DFT results

When tetragonal Al2 Sr1 Zn2 [I4/mmm, #139] is calculated with PBEsol, the electron-phonon resistivity at 300 K is 9.9 uOhm cm. When tetragonal Cu2 Pd1 Te4 W1 [P-42m, #111] (no spin) is calculated with r2SCAN, the calculated minimum direct band gap is 0.56 eV.